Computed values

NbPd₃Zn₂ (No. 123), Ta_Nb defect, 1 in 4 by DFT-HSE06 => density of states within about 0.4 eV of the Fermi level 0.328 states/eV per atom
WAlO₄ (No. 65), (010) surface, 13.3 Å film by r2SCAN+rVV10 => density of states within about 0.2 eV of the Fermi level 0.307 states/eV per atom
Hg2NBr (P63/mmc), S substituting for Br (11-fold site), 1 in 8 by optPBE-vdW => net spin moment of the cell 1 μB, largest spin moment on one atom 0.496 μB
cubic Nb₃Sn, Sr_Nb defect, 1 in 24 by BLYP (remark: doubtful: it includes the strain energy of another functional's geometry) => substitution energy 2.03 eV
Y3Sc2InN6 (P2/m), neutral Sc-on-Y antisite (site 2 of 2), 24-atom cell, from the pure elements by DFT-r2SCAN => formation energy -0.43 eV
V₅Mo₄Rh (No. 123), (110) surface, 4.3 Å film by DFT-r2SCAN => surface energy 2.78 J/m²
Pt2Al3 (P-3m1), Ta substituting for Al (6-fold site), 1 in 18 by AM05 => density of states within about 0.4 eV of the Fermi level 0.246 states/eV per atom
MnNiSe2 (P-3m1), neutral Se vacancy, 36-atom cell, from the pure elements by DFT-r2SCAN (remark: doubtful: the cell may not be fully relaxed) => formation energy 1.72 eV
wurtzite CdS (P63mc), Ir substituting for Cd, 1 in 18 by DFT (LDA) => net spin moment of the cell 3 μB, largest spin moment on one atom 1.653 μB
Cu₅Zn₆ (No. 71), neutral V_Zn defect (11-fold site), 33-atom cell by DFT-PBEsol => density of states within about 0.4 eV of the Fermi level 0.268 states/eV per atom
Ti3AlO (Cmcm), neutral Al-on-Ti antisite (15-fold site), 30-atom cell, from the pure elements by AM05 (remark: doubtful: it includes the strain energy of another functional's geometry) => formation energy 1.14 eV
InBPSb (No. 156) by PET-OMAD-S (machine-learned potential) => bulk modulus 74 GPa
Sc₂FeSi₂ (No. 12), Pb_Si defect (3-fold site), 1 in 12 by r2SCAN+SOC => density of states within about 0.4 eV of the Fermi level 0.618 states/eV per atom
linzhiite (FeSi₂), Ru_Si defect, 1 in 16 by SCAN (remark: doubtful: it includes the strain energy of another functional's geometry) => substitution energy 1.11 eV
Ta₃WSe₈ (No. 8) by r2SCAN+D3(BJ) => volume 21.6 Å³ per atom
Zr3CuAl3Si2 (P-62m), (10-10) surface, 17.4 Å film by PET-MAD-S 1.6 (machine-learned potential) => surface energy 1.77 J/m²
TiMo₃Se₈ (No. 25), P_Se defect (site 3 of 4), 1 in 16 by DFT (LDA) (remark: doubtful: it includes the strain energy of another functional's geometry) => substitution energy 1.20 eV
Zr4CuSe4S4 (I-4m2), O substituting for S, 1 in 8 by DFT-r2SCAN => lattice constant a 7.463 Å, lattice constant c 10.58 Å, mean distance from the doped site to its nearest neighbour 2.122 Å, change in volume per atom 0.034 %
SrPbCa₂Zn₂S₆ (No. 38) by DFT-PBEsol => theoretical band gap 2.24 eV
Cd3Zn3S4Te2 (P3m1), Ag substituting for Zn (site 3 of 3), 1 in 12 by DFT-HSE06 => theoretical gap between filled and empty levels 0.000 eV
RhNi₃ (No. 59) by DFT-r2SCAN => density of states within about 0.2 eV of the Fermi level 1.207 states/eV per atom, spin polarisation near the Fermi level -73.86 %, largest spin moment on one atom 0.980 μB
Ni3Si (Pm-3m), Be substituting for Ni, 1 in 24 by OFR2 => density of states within about 0.4 eV of the Fermi level 0.470 states/eV per atom
Rh₂Zn (No. 139), (001) surface, 16.4 Å film by r2SCAN+rVV10 => density of states within about 0.2 eV of the Fermi level 1.498 states/eV per atom
Bi₂SbTe (No. 166), (11-20) surface, 6.9 Å film by DFT-HSE06 => theoretical band gap 0.00 eV